## 2H-SiC (P63mc), -2.25% uniaxial strain along [11-20]
Tersoff (force field) results
E_strained − E_unstrained: 7.496 meV atom⁻¹
uniaxial stress σ (positive in tension): -10.28 GPa

## intermetallic MnFePdNi5 (Immm), (010)-plane biaxial strain: -1.2%
MACE-MPA-0 (machine-learned potential) results
E_strained − E_unstrained: 4.145 meV atom⁻¹
average of the two in-plane principal stresses (tension taken as positive): -4.678 GPa